Simulation summary

Formula, Space group, Case, Method, Remark, Result
Ti2N, No. 136, "cleavage on the (001) plane, anti-rutile-type structure, cut between atomic planes 1.51 Å apart, with Ti and N outermost on both sides", r²SCAN, r2SCAN probably overstates the clean faces' magnetism, "unrelaxed E_sep (opening δ = 1.4 Å) 4.942 J m⁻²; unrelaxed E_sep (opening δ = 1.9 Å) 5.649 J m⁻²; unrelaxed E_sep (opening δ = 2.6 Å) 6.002 J m⁻²; unrelaxed E_sep (opening δ = 3.6 Å) 6.193 J m⁻²; ideal work of separation (rigid, fully separated) 6.277 J m⁻²"
Co, No. 194, "cleavage through a sheet of Ta on Co sites in the (0001) plane, 4.78 Ta per nm² or 1 per 4 primitive cells of the plane, neutral cell, cut between atomic planes 1.98 Å apart", PBEsol, -, unrelaxed E_sep (opening δ = 0.25 Å) 0.419 J m⁻²; unrelaxed E_sep (opening δ = 0.45 Å) 1.067 J m⁻²; unrelaxed E_sep (opening δ = 0.55 Å) 1.421 J m⁻²; unrelaxed E_sep (opening δ = 0.65 Å) 1.781 J m⁻²; unrelaxed E_sep (opening δ = 0.9 Å) 2.617 J m⁻²; unrelaxed E_sep (opening δ = 1.4 Å) 3.867 J m⁻²
SnO2, No. 136, "cleavage on the (110) plane, rutile-type structure, cut between atomic planes 0.75 Å apart, with O outermost on both sides", r²SCAN, -, "unrelaxed E_sep (opening δ = 1.4 Å) 2.723 J m⁻²; unrelaxed E_sep (opening δ = 1.9 Å) 3.087 J m⁻²; unrelaxed E_sep (opening δ = 2.6 Å) 3.307 J m⁻²; unrelaxed E_sep (opening δ = 3.6 Å) 3.412 J m⁻²; ideal work of separation (rigid, fully separated) 3.465 J m⁻²"
Ir, No. 225, "cleavage through a sheet of interstitial H in the (111) plane, 31.27 H per nm² or 2 per primitive cell of the plane, neutral cell, cut between atomic planes 2.22 Å apart", r²SCAN, the guests by themselves already part the crystal, unrelaxed E_sep (opening δ = 0.25 Å) 0.008 J m⁻²; unrelaxed E_sep (opening δ = 0.45 Å) 0.027 J m⁻²; unrelaxed E_sep (opening δ = 0.58 Å) 0.041 J m⁻²; unrelaxed E_sep (opening δ = 0.65 Å) 0.049 J m⁻²; unrelaxed E_sep (opening δ = 0.9 Å) 0.075 J m⁻²; unrelaxed E_sep (opening δ = 1.4 Å) 0.115 J m⁻²
TiN, No. 225, "cleavage through a sheet of interstitial C in the (100) plane, 2.79 C per nm² or 1 per 4 primitive cells of the plane, neutral cell, cut between atomic planes 2.12 Å apart, with Ti and N outermost on both sides", r²SCAN, -, unrelaxed E_sep (opening δ = 0.25 Å) 0.384 J m⁻²; unrelaxed E_sep (opening δ = 0.37 Å) 0.677 J m⁻²; unrelaxed E_sep (opening δ = 0.45 Å) 0.875 J m⁻²; unrelaxed E_sep (opening δ = 0.65 Å) 1.331 J m⁻²; unrelaxed E_sep (opening δ = 0.9 Å) 1.772 J m⁻²; unrelaxed E_sep (opening δ = 1.4 Å) 2.289 J m⁻²